DFT results

DFT-PBEsol run on HfRuGa (space group P-62m) finished: average volume per atom = 15.8 Å³/atom